Simulation summary

| crystal | space group | theory | remark | enthalpy of mixing ΔH_mix from the P21/c end members ZnGeN2 and ZnSiN2 [meV per atom] |
|---|---|---|---|---|
| Zn2SiGeN4 | P21 | LDA | doubtful: it includes the strain energy of another functional's geometry | 2.803 |
| Zn4SiGe3N8 | P1 | PBE+D3(BJ) | doubtful: it includes the strain energy of another functional's geometry | 4.451 |